First-principles data

PET-OMat-S (machine-learned potential) gives Co6ZrPtGe5 [P-6m2] (remark: without LO-TO splitting) a highest phonon wavenumber at q = 0 (without LO–TO splitting) of 346 cm⁻¹.

PBE+D3(BJ) gives Hf4SSe7 [Cm, No. 8] a unit cell dimension a of 24.98 Å, a unit-cell edge length b of 3.706 Å, a lattice constant c of 6.404 Å, a ρ_calc of 7.526 g/cm^3, a mean nearest-neighbour distance of 2.635 Å and a conventional-cell β of 104.8 °.